First-principles data

1. cubic Si (silicon) (Fd-3m, No. 227), W replacing Si at a full screw dislocation, Burgers vector 1/2⟨110⟩, line along ⟨110⟩, core structure: glide set, reconstructed with a double period, one defect per 15.4 Å of line: HSE06 on r2SCAN geometries (remark: not checked against measurements) lowest-formation-energy charge state in the dislocation core, EF at midgap 0.00 e, thermodynamically stable defect charge state in bulk, midgap Fermi level 0.00 e, charge transition level ε(0/-1) at the dislocation core, relative to the bulk VBM 0.91 eV, 0/-1 charge-state transition energy in the bulk crystal, away from the dislocation, referenced to the bulk valence band edge 1.11 eV
2. hexagonal GaN (gallium(III) nitride) (P63mc, No. 186), substitutional Ti on the Ga site at a perfect basal ⟨a⟩ screw dislocation, Burgers vector 1/3⟨11-20⟩, line along ⟨11-20⟩, core structure: shuffle set, in the middle of a six-membered ring, one defect per 12.7 Å of line: HSE06 on r2SCAN geometries (remark: not checked against measurements) lowest-formation-energy charge state in the dislocation core, EF at midgap 1 e, thermodynamically stable defect charge state in bulk, midgap Fermi level 1 e, charge transition level ε(+1/0) at the dislocation core, relative to the bulk VBM 2.48 eV